Computed values

Within AMSET without the carriers' screening of phonons (r2SCAN's bands fitted to HSE06's, with spin-orbit coupling), yttrium indium nitride (YInN₂) [R-3m, No. 166] (temperature: 600, bands: hse06, carriers: holes, doping: 19) is found to have an AMSET hole drift mobility at T = 600 K of 14 cm² V⁻¹ s⁻¹, a hole drift mobility along the second-best axis at T = 600 K from AMSET of 13 cm² V⁻¹ s⁻¹, a polar optical phonon (POP) fraction of intrinsic hole scattering at 600 K of 92 %, a polar optical phonon scattering rate of holes in the pure crystal at 600 K of 160.7 per ps, a hole mobility at p = 10¹⁹ cm⁻³ and 600 K (AMSET) of 13 cm² V⁻¹ s⁻¹ and a p-type conductivity at p = 10¹⁹ cm⁻³ and 600 K (AMSET) of 21 S/cm.